Simulation summary

Q: What does r2SCAN on HSE06 geometries give for a nearest-neighbor Na_Zn–S_O pair in ZnO (zinc oxide) (charge 0, spin 1/2, about C3v symmetry, nucleus: Zn with 4 O at 1.98 Å, 3.15 Å from the atom with the most spin) (remark: this charge is never the stable one)?
A: The quadrupole coupling eQVzz/h of ⁶⁷Zn is 1.66 MHz and the net spin on the atom (in its Voronoi cell) is -0.001 electrons.